InGaZnO4 (amorphous, quench rate = 3 K/ps), O atom (neighbours Ga at 1.78 Å (which has 4 O), Zn at 2.02 Å (4 O), In at 2.18 Å (5 O); 2.22 Å from the defect) at an O vacancy (charge +2; the missing O was bonded to 2 In and 1 Ga; nearest metals In at 2.5 Å, In at 2.6 Å, Ga at 2.6 Å, Ga at 3.2 Å and Zn at 3.2 Å), broadened by 1 eV, energy scale aligned to the experimental peak of ZnO | r²SCAN with a full core hole (remark: not checked against measurements; a learned potential made the glass) | peak cross-section of the O K-edge absorption (1st of 4 peaks): 0.86 Mb | peak cross-section of the O K-edge absorption (2nd of 4 peaks): 0.77 Mb | peak cross-section of the O K-edge absorption (3rd of 4 peaks): 0.79 Mb | peak cross-section of the O K-edge absorption (4th of 4 peaks): 0.43 Mb
amorphous In-Ga-Zn oxide (In:Ga:Zn = 1:3:6), O atom (neighbours Ga at 1.83 Å (which has 4 O), Zn at 2.05 Å (4 O), Zn at 2.20 Å (4 O), In at 2.24 Å (5 O); 3.28 Å from the defect) at an O vacancy (charge +2; the missing O was bonded to 1 Ga and 3 Zn; nearest metals Zn at 2.1 Å, Zn at 2.4 Å, Ga at 2.5 Å, Ga at 2.9 Å and Zn at 3.2 Å), 1 eV broadening, energy scale calibrated to ZnO's measured peak | r²SCAN with half a core hole (remark: not checked against measurements; a learned potential made the glass; the structure isn't a minimum in HSE06; includes a lasting rearrangement of the glass) | peak cross-section of the O K-edge absorption (1st of 2 peaks): 0.87 Mb | peak cross-section of the O K-edge absorption (2nd of 2 peaks): 1.05 Mb
non-crystalline In–Ga–Zn oxide with [In]:[Ga]:[Zn] = 1:1:4, O atom (neighbours Ga at 1.89 Å (which has 4 O), Zn at 1.91 Å (4 O), In at 2.13 Å (5 O); 2.3 Å from the defect) at an O vacancy (charge +2; the missing O was bonded to 1 In, 1 Ga and 1 Zn; nearest metals In at 2.3 Å, Zn at 2.5 Å, Ga at 2.7 Å, In at 3.4 Å and In at 3.5 Å), broadened by 1 eV, energy scale aligned to the experimental peak of ZnO | r²SCAN with half a core hole (remark: not checked against measurements; a learned potential made the glass) | peak cross-section of the O K-edge absorption (1st of 5 peaks): 0.99 Mb | peak cross-section of the O K-edge absorption (2nd of 5 peaks): 0.92 Mb | peak cross-section of the O K-edge absorption (3rd of 5 peaks): 0.87 Mb | peak cross-section of the O K-edge absorption (4th of 5 peaks): 0.57 Mb | peak cross-section of the O K-edge absorption (5th of 5 peaks): 0.44 Mb
non-crystalline In–Ga–Zn oxide with [In]:[Ga]:[Zn] = 2:1:1, O atom (neighbours Zn at 1.97 Å (which has 4 O), In at 2.13 Å (5 O), In at 2.19 Å (5 O), In at 2.22 Å (5 O)), sample 1, generated by quenching, no defect introduced, smeared by 1 eV, energy axis anchored to the peak position measured for ZnO | r²SCAN with half a core hole (remark: not checked against measurements; a learned potential made the glass) | peak cross-section of the O K-edge absorption (1st of 2 peaks): 1.20 Mb | peak cross-section of the O K-edge absorption (2nd of 2 peaks): 1.32 Mb
non-crystalline In–Ga–Zn oxide with [In]:[Ga]:[Zn] = 2:1:2, O atom (neighbours Zn at 2.02 Å (which has 4 O), Zn at 2.03 Å (4 O), In at 2.19 Å (6 O), In at 2.19 Å (6 O)), sample 2, generated by quenching, no defect introduced, smeared by 1 eV, energy axis anchored to the peak position measured for ZnO | r²SCAN with a full core hole (remark: not checked against measurements; a learned potential made the glass) | peak cross-section of the O K-edge absorption (1st of 3 peaks): 1.24 Mb | peak cross-section of the O K-edge absorption (2nd of 3 peaks): 0.78 Mb | peak cross-section of the O K-edge absorption (3rd of 3 peaks): 0.48 Mb
amorphous In-Ga-Zn oxide (In:Ga:Zn = 1:2:1), O atom (neighbours Ga at 1.83 Å (which has 5 O), Zn at 1.86 Å (4 O), Zn at 2.00 Å (5 O)), defect-free, quenched sample 4, 1 eV broadening, energy scale calibrated to ZnO's measured peak | r²SCAN with a full core hole (remark: not checked against measurements; a learned potential made the glass) | peak cross-section of the O K-edge absorption (1st of 3 peaks): 1.06 Mb | peak cross-section of the O K-edge absorption (2nd of 3 peaks): 1.04 Mb | peak cross-section of the O K-edge absorption (3rd of 3 peaks): 0.55 Mb
non-crystalline In–Ga–Zn oxide with [In]:[Ga]:[Zn] = 10:1:1, O atom (neighbours In at 2.10 Å (which has 6 O), Ga at 2.11 Å (5 O), In at 2.16 Å (6 O), In at 2.17 Å (6 O)), sample 2, generated by quenching, no defect introduced, smeared by 1 eV, energy axis anchored to the peak position measured for ZnO | LAK with a full core hole on r²SCAN geometries (remark: not checked against measurements; a learned potential made the glass) | peak cross-section of the O K-edge absorption (1st of 3 peaks): 0.86 Mb | peak cross-section of the O K-edge absorption (2nd of 3 peaks): 0.89 Mb | peak cross-section of the O K-edge absorption (3rd of 3 peaks): 0.35 Mb